Mn3FeNi12 intermetallic [Im-3m] / N12 / computed band gap: 0.0 eV
Pb7S5Se2 [R-3m] / SevenNet-l3i5 (machine-learned potential) / C44: 35.37 GPa / VRH Poisson's ratio: 0.296 / polycrystalline longitudinal sound velocity: 3.312 km/s / polycrystalline shear wave velocity: 1.781 km/s / Debye temperature from elastic constants: 195.1 K
MgZrPd2 intermetallic [P4/mmm] / DFT-HSE06 / DOS within ~0.2 eV of E_F: 0.455 states/eV per atom / Fermi velocity averaged over the Fermi surface: 6.165 10⁵ m/s / relative total energy (Fm-3m phase taken as zero): 27.62 meV atom⁻¹
Ta2Se3 (tantalum selenide) [P21/m], +1.5% (100) biaxial strain / DFT-HSE06 / computed band gap: 0.0 eV